DFT results

a Ge vacancy near the interface of HfO2 on Ge(001), 4.7 Å into the Ge from interface 1, the upper (001) face of Ge against HfO2, at a site bonded to 4 Ge
functional: HSE06
remark: one site in one model; not converged with the cell's size; this method missed its lab check
transition level above valence band of Ge (0/-1): 0.10 eV
transition level below conduction band of Ge (0/-1): 0.57 eV
transition level above valence band of amorphous HfO2 (0/-1): 1.93 eV
transition level below conduction band of amorphous HfO2 (0/-1): 3.63 eV
transition level above valence band of Ge (-1/-2): 0.17 eV
transition level below conduction band of Ge (-1/-2): 0.50 eV